EV93 predicts that Sn7C (space group P-43m) has a D(E) averaged from about 0.4 eV below to about 0.4 eV above EF of 0.322 states/eV per atom.

DFT (r2SCAN) predicts that BaSr2CoSi2O8 (space group P-3m1) has a lowest optical phonon frequency at Γ (imaginary shown as negative) of 45.04 cm-1.